DFT results

r2SCAN meta-GGA run on Lu3Cd on amorphous Al2O3 (remark: a learned potential made the glass) finished: separated-electrode WF = 3.111 eV, work of separation with slabs frozen at the interface geometry = 3.396 J m⁻²
r2SCAN with hybrid band edges run on amorphous Hf0.6La0.4O1.54N0.17 on GaAs (remark: a learned potential made the glass; this method failed its lab check) finished: conduction band offset (insulator minus the semiconductor) = 1.958 eV, valence band offset (barrier for holes from the semiconductor into the insulator) = 1.652 eV
r2SCAN+rVV10 run on fcc Ag(110) with a triclinic HfZrO4(101) overlayer (remark: this method missed its lab check) finished: film material's bulk static relative permittivity normal to the interface = 17.3, surface-normal component of the film material's bulk electronic dielectric tensor = 4.57
r2SCAN+rVV10 run on monoclinic YNbO4(010) with a hexagonal Dy(10-10) overlayer finished: shortest distance across the interface = 2.12 Å, interface dipole Δ = -0.36 eV
r2SCAN+rVV10 run on CuZn(110) on MoB2(10−14) (rhombohedral MoB2 structure) finished: ideal work of separation (W_sep) = 2.84 J m⁻², Wad (capped at 2γ_metal) = 2.84 J m⁻², equilibrium contact angle = 41 deg, interfacial spacing d = 1.77 Å
r2SCAN+rVV10 run on Co(0001)/AlN(11−20) (wurtzite structure) finished: interfacial spacing d = 1.98 Å
r2SCAN meta-GGA run on amorphous HfO2/AlSb interface (remark: a learned potential made the glass) finished: separated-electrode WF = 4.188 eV, work of separation with slabs frozen at the interface geometry = 1.835 J m⁻²
r2SCAN+rVV10 with HSE06 band edges run on Fd-3m Ti2C(110) on R-3m RbLuSe2(10-14) (remark: this method failed a lab check: a barrier's change between two metals on one substrate) finished: electron Schottky barrier = 0.92 eV, hole Schottky barrier = 1.73 eV
r2SCAN+rVV10 with HSE06 band edges run on orthorhombic PtGeSe(010) deposited on tetragonal GeO2(110) finished: VBM of the film relative to the substrate = 2.31 eV, CBM of the film relative to the substrate = -0.54 eV
r2SCAN+rVV10 with HSE06 band edges run on cubic Dy2O3(110) deposited on tetragonal InGaSb2(112) [zincblende (110)] (remark: 4f levels left out) finished: VBM of the film relative to the substrate = -2.79 eV, CBM of the film relative to the substrate = 2.59 eV
r2SCAN+rVV10 with HSE06 band edges run on Ia-3d Gd3Ga5O12(110) on F-43m GaSb(110) (remark: 4f levels left out) finished: VBM of the film relative to the substrate = -3.10 eV, CBM of the film relative to the substrate = 1.48 eV
r2SCAN+rVV10 run on V(110)/NiSi2(110) (fluorite structure) (remark: this method failed its lab check) finished: ideal work of separation (W_sep) = 4.30 J m⁻², Wad (capped at 2γ_metal) = 4.30 J m⁻², equilibrium contact angle = 62 deg